Simulation summary

formula	symmetry	case	theory	remark	total spin magnetic moment of the cell [μ_B]
barium pentatitanate	P2$_{1}$/c, No. 14	neutral barium monovacancy (VBa), 68-atom cell	LAK	doubtful	2